DFT (r2SCAN) gives an ultrathin sheet of W₂MoS₄Se₂ (both in-plane lattice constants changed by +1.5%) (remark: doubtful) an ionisation energy of 6.01 eV. HSE06@PBE gives an ultrathin sheet of HfZrO₃Te (remark: doubtful) an ionisation energy of 5.14 eV. DFT (r2SCAN) predicts that a sheet of CoCl2 has an ionisation energy of 6.97 eV. AM05 gives an ultrathin sheet of HfSn₃S₇Se an ionisation energy of 6.43 eV. DFT-PBEsol predicts that an ultrathin sheet of ordered In₀.₅Ga₀.₅Se (+3.2% uniaxial strain along the shortest lattice vector) (remark: doubtful) has an ionisation energy of 5.82 eV. DFT-PBEsol gives an ultrathin sheet of GeGaSbTe₄ (both in-plane lattice constants changed by +1.2%) (remark: doubtful) an ionisation energy of 4.45 eV. DFT-PBE gives an ultrathin sheet of ZrSnS₄ (cell parameters taken from TiSnS₄) an ionisation energy of 6.33 eV. HSE06@PBE predicts that an ultrathin sheet of Zn₂NBr (both in-plane lattice constants changed by +1%) (remark: doubtful) has an ionisation energy of 5.33 eV. DFT-PBEsol gives an ultrathin sheet of NaNbCl₆ (both in-plane lattice constants changed by -3%) an ionisation energy of 7.58 eV. HSEsol predicts that a sheet of HfS2 has an ionisation energy of 7.03 eV. DFT-PBE predicts that an ultrathin sheet of Sn₃ZnO₄ (both in-plane lattice constants changed by +3%) (remark: doubtful) has an ionisation energy of 4.90 eV. DFT (LDA) gives a sheet of Sn3SSe5 (remark: doubtful) an ionisation energy of 6.21 eV. WC gives a sheet of GeSSe (remark: doubtful) an ionisation energy of 5.73 eV. HSEsol gives an ultrathin sheet of GeBi₂Te₄ (both in-plane lattice constants changed by +2%) (remark: doubtful) an ionisation energy of 5.73 eV. WC gives an ultrathin sheet of In₃Al₂GaSe₆ (remark: doubtful) an ionisation energy of 6.06 eV. DFT-PBE predicts that an ultrathin sheet of ordered AlTe₀.₅Se₀.₅ (remark: doubtful) has an ionisation energy of 5.24 eV. HSE06@PBE gives a sheet of BiSbTe3 (+3% biaxial strain in its plane) an ionisation energy of 5.48 eV. DFT-PBEsol predicts that a sheet of Bi2Te3 has an ionisation energy of 5.39 eV. HSE03 predicts that a sheet of In2SeS (+1% biaxial strain in its plane) (remark: doubtful) has an ionisation energy of 6.58 eV. HSE06@PBE gives a sheet of MgCdCl4 an ionisation energy of 8.86 eV. revPBE gives an ultrathin sheet of GeSb₂Te₄ (remark: doubtful) an ionisation energy of 5.10 eV. DFT (r2SCAN) predicts that a sheet of VMoO5 (+1% uniaxial strain in its plane, at right angles to a shortest lattice vector) has an ionisation energy of 6.24 eV. DFT-PBE predicts that an ultrathin sheet of Sb₂Te₂S has an ionisation energy of 5.03 eV. PBEsol+D3(BJ) gives an ultrathin sheet of BiAsSTe₂ (cell parameters taken from BiSbSTe₂) (remark: doubtful) an ionisation energy of 5.31 eV.